compound, space group, theory, energy of mixing from InAu2Sb and InAu2Bi in the R3m structure [meV/atom]
In3Au6Bi2Sb, Cm, r2SCAN, 1.199